First-principles data

[scalar-relativistic r²SCAN] system of two uncharged Nb atoms in free space, lowest unrestricted SCF solution located: number of excess majority-spin electrons at a distance of 0.9 Å = 0.00, number of excess majority-spin electrons at a distance of 1 Å = 0.00, number of excess majority-spin electrons at a distance of 1.1 Å = 0.00, number of excess majority-spin electrons at a distance of 1.2 Å = 0.00, number of excess majority-spin electrons at a distance of 1.3 Å = 0.00, number of excess majority-spin electrons at a distance of 1.4 Å = 0.00
[scalar-relativistic LDA] two-atom system of uncharged Ta and Bi in free space, lowest unrestricted SCF solution located (remark: unlike r2SCAN's): number of excess majority-spin electrons at a distance of 2 Å = 0.00, number of excess majority-spin electrons at a distance of 2.2 Å = 0.00, number of excess majority-spin electrons at a distance of 2.4 Å = 0.00
[scalar-relativistic r²SCAN] two-atom system of uncharged N and Ne in free space, lowest unrestricted SCF solution located: number of excess majority-spin electrons at a distance of 1.3 Å = 1, number of excess majority-spin electrons at a distance of 1.4 Å = 1, number of excess majority-spin electrons at a distance of 1.5 Å = 3, number of excess majority-spin electrons at a distance of 1.6 Å = 3, number of excess majority-spin electrons at a distance of 1.8 Å = 3, number of excess majority-spin electrons at a distance of 2 Å = 3
[scalar-relativistic CCSD(T)] an isolated pair of neutral Mg and Tl atoms, lowest electronic state found, spin-unrestricted (remark: unlike r2SCAN's): number of excess majority-spin electrons at a distance of 1.8 Å = 1
[scalar-relativistic r²SCAN] an isolated pair of neutral Os and Bi atoms, lowest electronic state found, spin-unrestricted: number of excess majority-spin electrons at a distance of 1.8 Å = 1, number of excess majority-spin electrons at a distance of 2 Å = 1
[scalar-relativistic r²SCAN] two-atom system of uncharged Ne and Y in free space, lowest unrestricted SCF solution located: number of excess majority-spin electrons at a distance of 1.1 Å = 1, number of excess majority-spin electrons at a distance of 1.2 Å = 1, number of excess majority-spin electrons at a distance of 1.3 Å = 1, number of excess majority-spin electrons at a distance of 1.4 Å = 1, number of excess majority-spin electrons at a distance of 1.5 Å = 1, number of excess majority-spin electrons at a distance of 1.6 Å = 1
[scalar-relativistic ωB97M-V] an isolated pair of neutral Br and Rb atoms, lowest electronic state found, spin-unrestricted (remark: unlike r2SCAN's): number of excess majority-spin electrons at a distance of 1.2 Å = 0.00, number of excess majority-spin electrons at a distance of 1.6 Å = 0.00
[scalar-relativistic LDA] two-atom system of uncharged Co and I in free space, lowest unrestricted SCF solution located (remark: unlike r2SCAN's): number of excess majority-spin electrons at a distance of 0.35 Å = 2
[scalar-relativistic r²SCAN] two-atom system of uncharged Ca and Rb in free space, lowest unrestricted SCF solution located: number of excess majority-spin electrons at a distance of 0.25 Å = 1, number of excess majority-spin electrons at a distance of 0.3 Å = 1, number of excess majority-spin electrons at a distance of 0.35 Å = 1, number of excess majority-spin electrons at a distance of 0.4 Å = 1, number of excess majority-spin electrons at a distance of 0.45 Å = 1, number of excess majority-spin electrons at a distance of 0.5 Å = 1
[scalar-relativistic r²SCAN] two-atom system of uncharged K and Sb in free space, lowest unrestricted SCF solution located: number of excess majority-spin electrons at a distance of 1.3 Å = 0.00, number of excess majority-spin electrons at a distance of 1.4 Å = 0.00, number of excess majority-spin electrons at a distance of 1.5 Å = 0.00, number of excess majority-spin electrons at a distance of 1.6 Å = 0.00, number of excess majority-spin electrons at a distance of 1.8 Å = 0.00, number of excess majority-spin electrons at a distance of 2 Å = 0.00
[scalar-relativistic r²SCAN] an isolated pair of neutral Sr and Mo atoms, lowest electronic state found, spin-unrestricted: number of excess majority-spin electrons at a distance of 2.8 Å = 6, number of excess majority-spin electrons at a distance of 3 Å = 6
[scalar-relativistic r²SCAN] two-atom system of uncharged Na and Pd in free space, lowest unrestricted SCF solution located: number of excess majority-spin electrons at a distance of 1.3 Å = 1, number of excess majority-spin electrons at a distance of 1.4 Å = 1, number of excess majority-spin electrons at a distance of 1.5 Å = 1, number of excess majority-spin electrons at a distance of 1.6 Å = 1, number of excess majority-spin electrons at a distance of 1.8 Å = 1, number of excess majority-spin electrons at a distance of 2 Å = 1
[scalar-relativistic LDA] two-atom system of uncharged Sr and Pt in free space, lowest unrestricted SCF solution located (remark: unlike r2SCAN's): number of excess majority-spin electrons at a distance of 0.45 Å = 2
[scalar-relativistic ωB97M-V] two-atom system of uncharged Ge and Sb in free space, lowest unrestricted SCF solution located (remark: unlike r2SCAN's): number of excess majority-spin electrons at a distance of 0.5 Å = 1
[scalar-relativistic MP2] two-atom system of uncharged Sc and Cr in free space, lowest unrestricted SCF solution located (remark: unlike r2SCAN's): number of excess majority-spin electrons at a distance of 1.4 Å = 1, number of excess majority-spin electrons at a distance of 1.8 Å = 1
[scalar-relativistic r²SCAN] an isolated pair of neutral V and Ag atoms, lowest electronic state found, spin-unrestricted: number of excess majority-spin electrons at a distance of 1.2 Å = 4, number of excess majority-spin electrons at a distance of 1.3 Å = 4, number of excess majority-spin electrons at a distance of 1.4 Å = 4, number of excess majority-spin electrons at a distance of 1.5 Å = 4, number of excess majority-spin electrons at a distance of 1.6 Å = 4, number of excess majority-spin electrons at a distance of 1.8 Å = 4
[scalar-relativistic r²SCAN] an isolated pair of neutral Ti and Hg atoms, lowest electronic state found, spin-unrestricted: number of excess majority-spin electrons at a distance of 1.3 Å = 4, number of excess majority-spin electrons at a distance of 1.4 Å = 4, number of excess majority-spin electrons at a distance of 1.5 Å = 4, number of excess majority-spin electrons at a distance of 1.6 Å = 4, number of excess majority-spin electrons at a distance of 1.8 Å = 4, number of excess majority-spin electrons at a distance of 2 Å = 4
[scalar-relativistic Hartree-Fock] two-atom system of uncharged P and Cu in free space, lowest unrestricted SCF solution located (remark: unlike r2SCAN's): number of excess majority-spin electrons at a distance of 0.3 Å = 2, number of excess majority-spin electrons at a distance of 0.7 Å = 2
[scalar-relativistic r²SCAN] two-atom system of uncharged Si and Bi in free space, lowest unrestricted SCF solution located: number of excess majority-spin electrons at a distance of 0.6 Å = 1, number of excess majority-spin electrons at a distance of 0.7 Å = 1, number of excess majority-spin electrons at a distance of 0.8 Å = 1, number of excess majority-spin electrons at a distance of 0.9 Å = 1, number of excess majority-spin electrons at a distance of 1 Å = 1, number of excess majority-spin electrons at a distance of 1.1 Å = 1
[scalar-relativistic r²SCAN] an isolated pair of neutral Sc and Sr atoms, lowest electronic state found, spin-unrestricted: number of excess majority-spin electrons at a distance of 1.3 Å = 3, number of excess majority-spin electrons at a distance of 1.4 Å = 3, number of excess majority-spin electrons at a distance of 1.5 Å = 3, number of excess majority-spin electrons at a distance of 1.6 Å = 3, number of excess majority-spin electrons at a distance of 1.8 Å = 3, number of excess majority-spin electrons at a distance of 2 Å = 3
[scalar-relativistic r²SCAN] two-atom system of uncharged Mo and Bi in free space, lowest unrestricted SCF solution located: number of excess majority-spin electrons at a distance of 0.4 Å = 1, number of excess majority-spin electrons at a distance of 0.45 Å = 3, number of excess majority-spin electrons at a distance of 0.6 Å = 1, number of excess majority-spin electrons at a distance of 0.7 Å = 1, number of excess majority-spin electrons at a distance of 0.8 Å = 1, number of excess majority-spin electrons at a distance of 0.9 Å = 1
[scalar-relativistic Hartree-Fock] two-atom system of uncharged Al and Ni in free space, lowest unrestricted SCF solution located (remark: unlike r2SCAN's): number of excess majority-spin electrons at a distance of 1.8 Å = 3
[scalar-relativistic Hartree-Fock] two-atom system of uncharged Co and Bi in free space, lowest unrestricted SCF solution located (remark: unlike r2SCAN's): number of excess majority-spin electrons at a distance of 1 Å = 0.00, number of excess majority-spin electrons at a distance of 1.3 Å = 4, number of excess majority-spin electrons at a distance of 1.4 Å = 4, number of excess majority-spin electrons at a distance of 1.6 Å = 4, number of excess majority-spin electrons at a distance of 2.2 Å = 2
[scalar-relativistic r²SCAN] two-atom system of uncharged B and Au in free space, lowest unrestricted SCF solution located: number of excess majority-spin electrons at a distance of 0.2 Å = 2, number of excess majority-spin electrons at a distance of 0.25 Å = 2, number of excess majority-spin electrons at a distance of 0.3 Å = 2, number of excess majority-spin electrons at a distance of 0.35 Å = 2, number of excess majority-spin electrons at a distance of 0.4 Å = 2, number of excess majority-spin electrons at a distance of 0.45 Å = 2
[scalar-relativistic LDA] an isolated pair of neutral S and Bi atoms, lowest electronic state found, spin-unrestricted (remark: unlike r2SCAN's): number of excess majority-spin electrons at a distance of 0.6 Å = 1
[scalar-relativistic r²SCAN] an isolated pair of neutral Na and Ar atoms, lowest electronic state found, spin-unrestricted: number of excess majority-spin electrons at a distance of 0.45 Å = 1, number of excess majority-spin electrons at a distance of 0.6 Å = 1, number of excess majority-spin electrons at a distance of 0.7 Å = 1, number of excess majority-spin electrons at a distance of 0.8 Å = 1, number of excess majority-spin electrons at a distance of 0.9 Å = 1, number of excess majority-spin electrons at a distance of 1 Å = 1
[scalar-relativistic Hartree-Fock] two-atom system of uncharged Co and Os in free space, lowest unrestricted SCF solution located (remark: unlike r2SCAN's): number of excess majority-spin electrons at a distance of 0.4 Å = 3, number of excess majority-spin electrons at a distance of 1.8 Å = 7, number of excess majority-spin electrons at a distance of 2 Å = 7
[scalar-relativistic r²SCAN] two-atom system of uncharged Co and Te in free space, lowest unrestricted SCF solution located (remark: spin-contaminated, so the true ground state's may differ): number of excess majority-spin electrons at a distance of 0.35 Å = 1
[scalar-relativistic r²SCAN] an isolated pair of neutral B and Cd atoms, lowest electronic state found, spin-unrestricted: number of excess majority-spin electrons at a distance of 1.5 Å = 3, number of excess majority-spin electrons at a distance of 1.6 Å = 3, number of excess majority-spin electrons at a distance of 1.8 Å = 1, number of excess majority-spin electrons at a distance of 2 Å = 1, number of excess majority-spin electrons at a distance of 2.2 Å = 1
[scalar-relativistic ωB97M-V] an isolated pair of neutral Ba and W atoms, lowest electronic state found, spin-unrestricted (remark: unlike r2SCAN's): number of excess majority-spin electrons at a distance of 0.7 Å = 4, number of excess majority-spin electrons at a distance of 1.2 Å = 0.00, number of excess majority-spin electrons at a distance of 1.5 Å = 2, number of excess majority-spin electrons at a distance of 1.6 Å = 2, number of excess majority-spin electrons at a distance of 1.8 Å = 2, number of excess majority-spin electrons at a distance of 2 Å = 2
[scalar-relativistic r²SCAN] two-atom system of uncharged Y and Xe in free space, lowest unrestricted SCF solution located: number of excess majority-spin electrons at a distance of 0.8 Å = 1, number of excess majority-spin electrons at a distance of 0.9 Å = 1, number of excess majority-spin electrons at a distance of 1 Å = 1, number of excess majority-spin electrons at a distance of 1.1 Å = 1, number of excess majority-spin electrons at a distance of 1.2 Å = 1, number of excess majority-spin electrons at a distance of 1.3 Å = 1
[scalar-relativistic r²SCAN] two-atom system of uncharged Mg and Sn in free space, lowest unrestricted SCF solution located: number of excess majority-spin electrons at a distance of 0.5 Å = 0.00, number of excess majority-spin electrons at a distance of 0.6 Å = 0.00, number of excess majority-spin electrons at a distance of 0.7 Å = 0.00, number of excess majority-spin electrons at a distance of 0.9 Å = 2, number of excess majority-spin electrons at a distance of 1 Å = 2, number of excess majority-spin electrons at a distance of 1.1 Å = 2